First-principles data

We ran HSE on a sulfur atom occupying a tellurium lattice site (STe) (next to 1 Ag and 3 Ga) in AgGaTe2 in R3m, No. 160 (1 in every 14 substituted) and found that its substitution energy is 0.27 eV.
We ran HSE06+D3(BJ) on In8Te3Se4S in P3m1, No. 156 and found that its calculated largest eigenvalue gap in the neighborhood of the Fermi level is 0.826 eV and its calculated energy gap between occupied and unoccupied states is 0.826 eV.
When La2PdAl2(001) surface in C2/m, No. 12 (9.2 Å thick) is calculated with HISS, the mean density of states in a window of roughly ±0.2 eV centred on EF is 0.768 states/eV per atom.
When an yttrium atom occupying a lanthanum lattice site (YLa) in Mg3La3PdAu2 in P31m, No. 157 (1 in every 9 substituted) is calculated with r²SCAN, the cell length a is 7.852 angstrom, the unit-cell edge length c is 4.164 angstrom, the mean distance between the dopant and its 11 nearest neighbours is 3.292 angstrom and the per-atom volume change ΔV/V0 is -1.318 %.
We ran r²SCAN on a 2D sheet of Sc4C2F3 in P-3m1, No. 164 (2-layer-thick film) and found that its E_vac − EF is 3.68 eV.
When a neutral vanadium vacancy (Vac(V)) in ZrTaV4 in F-43m, No. 216 (24-atom cell, μi = μi(pure element)) is calculated with HSE (remark: doubtful: it includes the strain energy of another functional's geometry), the E_form is 2.32 eV.
When a neutral Y vacancy (next to 4 Bi and 2 Sb) in Y4SbBi3 in P2/c (32-atom cell) is calculated with r²SCAN+D3(BJ)-ATM, the mean density of states in a window of roughly ±0.4 eV centred on EF is 0.298 states/eV per atom.
We ran GGA-PBEsol on a (110)-cut slab of Nb5Pd4As4 (film thickness ~7 Å) and found that its cell length a is 3.765 angstrom, its lattice parameter b is 14.77 angstrom, its average nearest-neighbour interatomic distance is 2.482 angstrom and its thickness between the outermost atoms is 6.731 angstrom.
We ran GAM on Nb6VPt in I4/mmm and found that its mean density of states in a window of roughly ±0.4 eV centred on EF is 0.984 states/eV per atom.
We ran r²SCAN on HfTiCo2Cu2Al2 in P-4m2 and found that its cell length a is 4.216 angstrom and its unit-cell edge length c is 6.012 angstrom.
We ran HSE on VW3N4 in Imm2, No. 44 and found that its calculated E_gap is 0.00 eV.
We ran r²SCAN+rVV10 on an iron atom occupying a cobalt lattice site (FeCo) (site 1 of 3) in UCo3 in C2/m, No. 12 (1 in every 27 substituted) and found that its mean density of states in a window of roughly ±0.4 eV centred on EF is 1.424 states/eV per atom.
We ran BEEF-vdW on the (10-10) surface of Cu11Al in P-62m (11.4 Å film) and found that its E_vac − EF is 4.61 eV.
We ran r²SCAN on LaSc2NO2(11-20) surface in P-3m1, No. 164 (9.7 Å thick) and found that its average nearest-neighbour interatomic distance is 2.170 angstrom, its film thickness (nucleus to nucleus) is 8.644 angstrom and its shortest interatomic distance is 2.011 angstrom.
We ran GGA-PBEsol on the (100) surface of Ti8AlSb2 in C2/m (13.3 Å film) and found that its average nearest-neighbour interatomic distance is 2.725 angstrom, its film thickness (nucleus to nucleus) is 12.31 angstrom and its shortest interatomic distance is 2.670 angstrom.
We ran SCAN on IrNi2Sb6 in P-31m, No. 162 and found that its mean density of states in a window of roughly ±0.4 eV centred on EF is 0.323 states/eV per atom.
We ran HSE on a molybdenum atom occupying a titanium lattice site (MoTi) (site 2 of 4) in Ti7CuAl6 in P2/m, No. 10 (1 in every 14 substituted) and found that its mean density of states in a window of roughly ±0.4 eV centred on EF is 0.591 states/eV per atom.
We ran GGA-PBEsol on a (100)-cut slab of Au5Cu (approx. thickness 10 Å, Li instead of the outermost Au) (remark: doubtful) and found that its mean density of states in a window of roughly ±0.2 eV centred on EF is 0.290 states/eV per atom.
When the (101) surface of Sc5Ru4In in P4/mmm (9.4 Å film) is calculated with vdW-DF2 (remark: doubtful), the mean density of states in a window of roughly ±0.2 eV centred on EF is 0.811 states/eV per atom.
When a neutral boron vacancy (VB) in Ti3Co5B2 in P4/mbm, No. 127 (simulation box of 40 atoms) is calculated with HSE, the mean density of states in a window of roughly ±0.4 eV centred on EF is 0.293 states/eV per atom.
When UPtGe(100) surface in Imm2, No. 44 (4.3 Å thick) is calculated with GGA-PBEsol, the E_vac − EF is 4.07 eV.
We ran HSE on Hf2IrPd(001) surface in Cmcm, No. 63 (8.6 Å thick) and found that its calculated E_gap is 0.00 eV.
We ran GGA-PBEsol on SrReO3 in C2/m, No. 12 and found that its Hill-averaged shear modulus GH is 40.60 GPa, its E_Hill is 106.5 GPa, its ν (Hill average) is 0.312, its polycrystalline longitudinal sound velocity is 4.576 km/s and its vt (polycrystal) is 2.392 km/s.
We ran LDA on neutral selenium on the tin site (SeSn) (next to 5 S and 1 Se) in HfSn3S7Se in Cm, No. 8 (simulation box of 24 atoms) and found that its calculated energy gap between occupied and unoccupied states is 0.062 eV.